Relaxed structures from a DFT study of Ge on As's site at the B core of the 30° Shockley partial in BAs (F-43m)

They can include metastable forms and reference structures, such as a clean host or a free molecule. Learned potentials proposed many of the starting structures, and made any amorphous part.

The defect in the dipole's cell (As287B288Ge, net moment 1 μB), relaxed in r2SCAN:
576
Lattice="18.0959 -16.6167 0.8433 17.1672 16.6167 -0.6945 0 0 13.5337" pbc="T T T"
As 10.552 7.95 -0.268
B 12.527 8.636 -0.17
B 24.258 8.635 -0.211
As 12.544 10.722 -0.151
B 14.578 3.106 -0.057
As 14.526 5.179 -0.115
As 20.398 5.177 -0.093
B 16.483 5.866 -0.093
B 22.337 5.874 -0.137
As 16.463 7.939 -0.107
As 22.318 7.935 -0.148
B 18.419 8.625 -0.103
As 18.422 10.698 -0.081
B 14.522 11.402 -0.088
B 20.375 11.383 -0.099
As 18.509 2.413 -0.02
B 20.445 3.108 -0.046
As 14.562 13.482 -0.033
As 20.399 13.454 -0.044
B 16.538 14.174 0.001
As 16.663 -0.352 0.088
B 12.8 0.333 0.077
B 18.593 0.341 0.067
B 22.656 -2.409 0.224
As 10.906 -0.386 0.152
B 10.939 -2.472 0.256
As 24.709 -5.855 0.379
B 9.051 -5.304 0.402
As 9.052 -3.283 0.396
As 26.688 -3.019 0.421
As 7.089 -5.938 0.498
B 26.681 -5.132 0.47
B 5.174 -2.475 0.606
As 5.225 -0.372 0.739
B 28.705 -2.374 0.768
B 3.342 0.352 0.824
As 34.764 -0.347 0.969
B 32.854 0.366 1.02
As 3.545 2.435 1.007
B 5.55 3.112 1.081
As 28.845 -0.292 1.156
As 5.594 5.191 1.157
B 29.118 3.183 1.297
As 29.141 5.231 1.329
B 7.58 5.855 1.32
B 25.254 5.909 1.445
B 9.566 8.662 1.389
As 9.648 2.364 1.498
As 27.185 2.515 1.491
As 11.564 5.171 1.494
As 23.322 5.192 1.541
As 13.516 7.946 1.538
As 25.24 7.957 1.451
As 21.435 2.42 1.646
B 11.607 3.091 1.564
B 23.361 3.125 1.584
As 17.47 5.175 1.609
B 13.529 5.867 1.557
B 19.417 5.864 1.598
As 19.395 7.933 1.585
B 15.482 8.63 1.58
B 21.342 8.62 1.556
As 15.492 10.707 1.604
As 21.34 10.683 1.574
B 17.455 11.395 1.621
As 8.093 -0.565 1.746
B 21.533 0.348 1.729
As 15.575 2.413 1.661
B 17.52 3.104 1.659
As 17.494 13.471 1.681
B 19.454 14.162 1.674
B 17.748 -13.469 1.846
As 13.748 -0.361 1.804
As 19.6 -0.35 1.761
As 25.397 -0.297 1.757
B 9.904 0.312 1.809
B 15.678 0.341 1.771
As 15.796 -14.176 1.865
As 17.8 -11.4 1.91
B 19.761 -10.71 1.925
B 15.866 -7.945 1.948
As 15.851 -5.877 1.935
B 17.797 -5.185 1.924
As 17.752 -3.114 1.874
B 13.838 -2.433 1.887
B 19.697 -2.421 1.871
B 13.916 -10.7 1.961
As 13.921 -8.637 1.979
As 19.78 -8.636 1.951
B 21.743 -7.949 1.992
As 21.737 -5.871 1.975
B 11.946 -5.212 1.992
B 23.699 -5.174 2.036
As 11.914 -3.144 1.95
As 23.667 -3.094 1.966
B 25.619 -2.36 2.022
As 25.694 -8.661 2.139
B 10.024 -7.983 2.08
As 10.015 -5.933 2.086
B 8.069 -2.571 2.079
As 27.677 -5.854 2.206
B 6.117 -5.255 2.213
As 6.128 -3.203 2.249
B 27.167 0.561 2.186
B 29.663 -5.19 2.372
As 29.707 -3.107 2.447
B 6.346 0.316 2.409
B 31.71 -2.434 2.515
As 2.385 -0.36 2.499
B 0.469 0.35 2.545
As 31.908 -0.348 2.685
B 30.025 0.35 2.781
As 6.554 2.385 2.767
As 30.084 2.453 2.934
B 28.17 5.92 3.039
B 8.577 3.028 3.093
B 26.21 3.282 3.141
As 8.578 5.138 3.057
As 26.209 5.287 3.134
As 10.553 7.953 3.116
B 10.553 5.854 3.15
B 22.344 5.872 3.245
As 22.321 7.935 3.235
B 12.527 8.639 3.214
B 24.266 8.625 3.172
As 12.542 10.726 3.236
As 12.619 2.402 3.305
As 24.327 2.455 3.28
B 14.573 3.103 3.328
B 20.451 3.106 3.336
As 14.524 5.176 3.269
As 20.403 5.176 3.289
B 16.481 5.864 3.291
As 16.463 7.938 3.276
B 18.42 8.626 3.28
As 18.426 10.699 3.301
B 14.519 11.402 3.297
B 20.381 11.385 3.283
As 20.415 13.458 3.336
B 18.614 0.342 3.446
B 24.36 0.365 3.394
As 18.515 2.413 3.362
As 14.563 13.48 3.367
B 16.537 14.169 3.391
As 18.702 -14.176 3.526
B 20.677 -13.477 3.549
As 16.681 -0.351 3.467
As 22.476 -0.338 3.461
B 12.741 0.332 3.482
B 14.851 -13.46 3.575
As 14.881 -11.395 3.635
As 20.733 -11.404 3.618
B 16.831 -10.705 3.611
As 16.843 -8.635 3.635
B 18.797 -7.946 3.638
As 18.784 -5.874 3.625
B 14.869 -5.19 3.627
B 20.738 -5.185 3.646
As 14.827 -3.122 3.58
As 20.694 -3.113 3.589
B 10.926 -2.46 3.644
B 16.763 -2.423 3.553
B 22.641 -2.408 3.611
As 10.809 -0.394 3.556
B 22.709 -10.723 3.679
As 11.005 -8.652 3.748
As 22.733 -8.639 3.701
B 12.945 -7.952 3.683
As 12.931 -5.89 3.672
B 24.706 -7.952 3.796
As 24.712 -5.855 3.762
B 9.027 -5.24 3.791
As 9.014 -3.173 3.789
As 26.702 -3.032 3.798
As 7.088 -5.935 3.882
B 26.688 -5.137 3.851
B 5.205 -2.479 3.986
B 27.225 0.563 4.009
B 28.736 -2.391 4.134
As 5.343 -0.392 4.098
B 3.416 0.342 4.179
As 34.747 -0.353 4.373
As 28.987 -0.319 4.421
B 32.82 0.352 4.433
As 3.559 2.428 4.382
B 5.558 3.105 4.454
As 5.599 5.188 4.535
B 29.135 3.191 4.649
As 27.214 2.512 4.723
As 29.147 5.236 4.702
B 7.582 5.854 4.701
B 9.565 8.662 4.774
As 9.622 2.355 4.888
B 11.595 3.082 4.949
As 11.558 5.165 4.879
As 23.32 5.194 4.934
B 13.526 5.862 4.94
B 25.251 5.913 4.857
As 13.515 7.943 4.92
As 25.239 7.96 4.854
B 21.341 8.618 4.938
As 25.522 -0.282 5.016
As 15.578 2.413 5.041
As 21.431 2.42 5.039
B 17.522 3.104 5.04
B 23.355 3.128 4.976
As 17.471 5.174 4.99
B 19.418 5.863 4.98
As 19.395 7.931 4.968
B 15.482 8.628 4.962
As 15.495 10.704 4.985
As 21.337 10.679 4.959
B 17.459 11.392 5.003
B 15.688 0.341 5.14
B 21.512 0.348 5.139
As 17.502 13.467 5.062
B 19.462 14.161 5.052
B 17.745 -13.474 5.234
As 13.765 -0.361 5.168
As 19.588 -0.35 5.165
B 9.798 0.3 5.247
As 15.785 -14.174 5.25
As 17.796 -11.401 5.294
B 13.919 -10.694 5.342
B 19.759 -10.71 5.31
As 19.779 -8.635 5.335
B 15.867 -7.944 5.332
As 15.85 -5.876 5.32
B 17.796 -5.185 5.308
As 11.917 -3.145 5.326
As 17.75 -3.114 5.26
As 23.68 -3.082 5.344
B 13.842 -2.433 5.264
B 19.693 -2.421 5.258
As 13.922 -8.634 5.363
B 21.745 -7.947 5.376
As 21.741 -5.867 5.357
B 11.948 -5.212 5.37
B 23.707 -5.167 5.417
B 25.645 -2.347 5.386
As 25.695 -8.662 5.522
B 10.024 -7.983 5.453
As 10.017 -5.935 5.45
B 8.043 -2.564 5.546
As 27.674 -5.852 5.593
B 6.112 -5.261 5.6
As 6.115 -3.212 5.648
B 29.657 -5.187 5.763
As 29.694 -3.101 5.846
B 6.236 0.334 5.849
B 31.691 -2.433 5.912
As 8.036 -0.56 5.91
As 2.415 -0.361 5.858
B 0.496 0.35 5.911
As 31.808 -0.342 6.109
B 29.858 0.38 6.205
As 6.529 2.396 6.161
As 30.034 2.462 6.324
As 8.573 5.14 6.443
B 28.176 5.907 6.422
B 8.567 3.034 6.481
B 26.271 3.116 6.514
As 26.243 5.198 6.511
B 10.552 5.853 6.534
As 10.553 7.951 6.499
B 22.337 5.874 6.63
As 22.318 7.935 6.619
B 12.528 8.636 6.596
B 24.258 8.636 6.556
As 12.545 10.721 6.617
B 24.51 0.378 6.741
As 12.629 2.403 6.684
As 18.509 2.413 6.747
As 24.349 2.439 6.656
B 14.578 3.105 6.709
B 20.444 3.109 6.721
As 14.527 5.178 6.652
As 20.398 5.177 6.674
B 16.483 5.864 6.673
As 16.464 7.937 6.659
B 18.419 8.624 6.664
As 18.424 10.696 6.687
B 14.522 11.398 6.677
B 20.376 11.382 6.668
As 14.571 13.475 6.748
As 20.401 13.453 6.723
As 22.557 -0.338 6.821
B 12.8 0.333 6.844
B 18.593 0.341 6.835
B 16.546 14.168 6.769
As 18.712 -14.177 6.905
B 20.686 -13.48 6.927
B 16.757 -2.424 6.938
As 10.906 -0.387 6.919
As 16.663 -0.352 6.855
B 14.826 -13.472 6.965
As 14.873 -11.4 7.018
As 20.736 -11.406 6.998
B 16.826 -10.71 6.996
As 16.842 -8.637 7.019
B 18.796 -7.946 7.022
As 18.786 -5.873 7.008
B 14.865 -5.19 7.012
B 20.742 -5.183 7.029
As 14.822 -3.121 6.965
As 20.701 -3.108 6.97
B 10.939 -2.472 7.023
B 22.655 -2.408 6.991
B 22.712 -10.727 7.06
As 10.999 -8.653 7.131
As 22.733 -8.641 7.083
B 12.942 -7.954 7.067
As 12.925 -5.89 7.057
As 24.71 -5.854 7.146
B 24.706 -7.952 7.179
B 9.051 -5.304 7.169
B 26.682 -5.131 7.237
As 9.052 -3.283 7.163
As 26.688 -3.018 7.189
As 7.089 -5.938 7.265
B 5.175 -2.475 7.372
B 28.708 -2.375 7.54
As 5.228 -0.373 7.504
B 3.346 0.352 7.59
As 34.775 -0.355 7.735
B 32.856 0.349 7.783
As 3.546 2.434 7.774
B 5.551 3.111 7.848
As 28.858 -0.298 7.93
As 5.594 5.19 7.923
B 29.118 3.18 8.068
As 29.141 5.23 8.095
B 7.58 5.855 8.086
B 25.253 5.91 8.213
As 25.24 7.958 8.219
B 9.565 8.661 8.156
As 9.648 2.364 8.265
As 27.183 2.519 8.255
B 11.607 3.091 8.331
As 11.563 5.17 8.261
As 23.322 5.192 8.309
B 13.529 5.866 8.323
As 13.516 7.945 8.305
B 15.482 8.628 8.345
B 21.342 8.62 8.323
As 21.34 10.683 8.341
As 15.575 2.413 8.428
As 21.435 2.42 8.413
B 17.52 3.104 8.426
B 23.361 3.126 8.351
As 17.47 5.175 8.376
B 19.417 5.864 8.365
As 19.395 7.932 8.352
As 15.493 10.703 8.37
B 17.456 11.393 8.388
B 19.455 14.161 8.44
As 8.094 -0.565 8.513
As 19.6 -0.349 8.529
As 25.398 -0.297 8.519
B 15.678 0.341 8.538
B 21.533 0.348 8.497
As 17.495 13.469 8.453
As 15.792 -14.176 8.626
B 17.75 -13.476 8.613
As 17.752 -3.114 8.641
B 19.697 -2.421 8.638
As 13.748 -0.361 8.571
B 9.904 0.312 8.576
As 17.798 -11.403 8.676
B 13.916 -10.699 8.729
B 19.76 -10.713 8.692
As 13.92 -8.637 8.746
As 19.779 -8.638 8.717
B 15.866 -7.945 8.715
As 15.851 -5.877 8.702
As 21.737 -5.872 8.741
B 17.797 -5.185 8.69
As 11.913 -3.144 8.717
As 23.667 -3.094 8.733
B 13.838 -2.433 8.654
B 10.024 -7.982 8.847
B 21.743 -7.95 8.759
B 11.945 -5.212 8.759
B 23.7 -5.174 8.803
B 8.069 -2.571 8.845
B 25.62 -2.36 8.79
As 25.694 -8.661 8.906
As 10.015 -5.933 8.853
B 27.167 0.567 8.94
As 27.677 -5.855 8.973
B 6.117 -5.255 8.98
As 6.128 -3.203 9.016
B 29.663 -5.193 9.14
As 29.708 -3.111 9.219
B 6.346 0.316 9.176
B 31.712 -2.438 9.289
As 2.389 -0.361 9.262
B 0.475 0.347 9.314
As 31.915 -0.353 9.467
As 6.554 2.385 9.534
B 30.032 0.342 9.556
As 30.085 2.447 9.704
As 8.577 5.138 9.824
B 28.171 5.919 9.807
B 8.576 3.028 9.86
B 26.212 3.282 9.909
As 26.21 5.286 9.902
B 10.553 5.853 9.917
As 10.552 7.951 9.883
B 24.266 8.625 9.939
As 24.328 2.455 10.047
As 14.524 5.177 10.036
B 22.344 5.872 10.012
As 16.463 7.938 10.043
As 22.321 7.935 10.002
B 12.526 8.638 9.981
B 18.419 8.626 10.048
As 12.541 10.724 10.004
As 12.619 2.402 10.072
As 18.515 2.413 10.129
B 14.573 3.103 10.095
B 20.452 3.107 10.103
As 20.403 5.176 10.056
B 16.481 5.865 10.058
As 18.425 10.699 10.07
B 14.52 11.397 10.058
B 20.381 11.385 10.051
As 14.558 13.471 10.144
As 20.414 13.459 10.104
As 16.681 -0.351 10.235
As 22.478 -0.338 10.227
B 12.741 0.332 10.249
B 18.614 0.342 10.213
B 24.363 0.366 10.159
B 16.532 14.171 10.158
As 18.703 -14.178 10.294
B 14.851 -13.467 10.346
B 20.677 -13.477 10.316
As 14.827 -3.122 10.347
B 16.763 -2.423 10.32
As 10.809 -0.394 10.323
As 14.882 -11.399 10.401
As 20.733 -11.404 10.385
B 16.831 -10.707 10.378
B 22.709 -10.724 10.446
As 16.843 -8.636 10.402
B 12.945 -7.952 10.45
B 18.797 -7.947 10.405
As 12.931 -5.89 10.439
As 18.784 -5.875 10.392
B 14.869 -5.19 10.394
B 20.738 -5.185 10.413
As 20.694 -3.113 10.356
B 10.926 -2.46 10.411
B 22.642 -2.409 10.378
As 11.005 -8.653 10.515
As 22.732 -8.64 10.467
As 24.712 -5.856 10.528
B 24.706 -7.953 10.563
As 7.088 -5.935 10.649
B 9.027 -5.24 10.558
B 26.687 -5.139 10.618
As 9.014 -3.173 10.556
As 26.704 -3.033 10.566
B 5.204 -2.479 10.754
B 27.229 0.56 10.762
B 28.736 -2.392 10.904
As 5.341 -0.392 10.865
B 3.414 0.342 10.946
As 34.746 -0.349 11.135
As 3.558 2.428 11.149
As 28.989 -0.321 11.199
B 32.833 0.351 11.198
B 5.556 3.104 11.221
As 5.598 5.186 11.302
B 29.138 3.187 11.418
As 27.217 2.506 11.488
As 29.149 5.233 11.469
B 7.581 5.852 11.468
B 9.562 8.659 11.541
As 11.557 5.165 11.646
B 25.252 5.912 11.625
As 25.239 7.959 11.621
As 9.621 2.355 11.655
B 11.595 3.082 11.716
B 23.356 3.127 11.743
As 23.32 5.193 11.701
B 13.525 5.863 11.707
B 19.417 5.864 11.747
As 13.514 7.943 11.688
As 19.394 7.932 11.735
B 15.481 8.629 11.73
B 21.341 8.618 11.706
As 21.337 10.68 11.726
As 25.526 -0.283 11.781
As 15.578 2.413 11.808
As 21.431 2.42 11.806
B 17.522 3.104 11.808
As 17.47 5.175 11.758
As 15.493 10.706 11.753
B 17.457 11.395 11.77
As 17.498 13.472 11.83
B 19.459 14.163 11.819
As 13.765 -0.36 11.935
As 19.589 -0.35 11.931
B 15.688 0.341 11.907
B 21.514 0.347 11.905
As 15.79 -14.182 12.018
B 17.743 -13.47 12.001
As 17.751 -3.114 12.026
B 13.842 -2.433 12.031
B 19.694 -2.422 12.025
B 9.797 0.3 12.014
As 17.797 -11.401 12.062
B 13.92 -10.698 12.108
B 19.759 -10.709 12.077
As 13.923 -8.636 12.13
As 19.78 -8.634 12.101
B 15.867 -7.944 12.098
B 21.745 -7.946 12.143
As 15.851 -5.877 12.087
As 21.741 -5.867 12.124
B 11.948 -5.213 12.137
B 17.796 -5.185 12.075
As 11.917 -3.145 12.093
As 23.681 -3.083 12.111
B 10.024 -7.984 12.22
As 10.017 -5.935 12.217
B 23.707 -5.167 12.184
B 25.646 -2.348 12.152
As 25.693 -8.664 12.289
B 8.042 -2.564 12.313
As 27.671 -5.858 12.36
B 6.112 -5.261 12.367
As 6.114 -3.212 12.415
B 29.648 -5.192 12.528
As 29.699 -3.11 12.612
As 2.411 -0.36 12.625
B 6.233 0.334 12.617
B 31.677 -2.437 12.665
As 8.034 -0.56 12.677
B 0.492 0.351 12.678
Ge 31.805 -0.347 12.874
As 6.528 2.396 12.928
B 29.84 0.378 12.987
As 30.034 2.451 13.096
B 8.566 3.033 13.248
As 8.572 5.14 13.21
B 28.176 5.906 13.188
B 26.273 3.111 13.281
As 26.244 5.195 13.278
B 10.551 5.853 13.301
As 24.35 2.437 13.423
B 24.514 0.378 13.508
As 12.629 2.403 13.451
As 22.559 -0.339 13.588
As 18.71 -14.175 13.673
B 14.826 -13.475 13.73
B 20.683 -13.479 13.694
As 14.822 -3.121 13.732
As 20.701 -3.108 13.737
B 16.757 -2.424 13.705
As 14.874 -11.404 13.786
As 20.736 -11.405 13.765
B 16.826 -10.709 13.763
B 22.712 -10.727 13.827
As 16.842 -8.637 13.786
As 22.733 -8.641 13.85
B 12.942 -7.955 13.833
B 18.797 -7.946 13.789
As 12.926 -5.891 13.823
As 18.786 -5.873 13.775
B 14.865 -5.191 13.778
B 20.742 -5.182 13.796
As 10.999 -8.654 13.897
B 24.706 -7.953 13.946
